(110) face of silicon with one hydrogen atom bonded to each outermost atom, recoil ejection of SiH from the surface, kick 50° from the outward normal at a random open azimuth to the group SiH as a whole, which has 3 Si-Si bonds to the surface and whose Si lies 1.22 Å below the highest atom, 1.25 nm² cell at 0 K, one trajectory after a recoil of 12.64 eV; r2SCAN molecular dynamics; E_kin,⊥(SiH) at t = 8.91 fs 4.57 eV; E_kin,⊥(SiH) at t = 18.6 fs 3.91 eV; E_kin,⊥(SiH) at t = 28.6 fs 3.01 eV; E_kin,⊥(SiH) at t = 40.76 fs 2.29 eV; E_kin,⊥(SiH) at t = 54.9 fs 1.70 eV; E_kin,⊥(SiH) at t = 70.25 fs 1.22 eV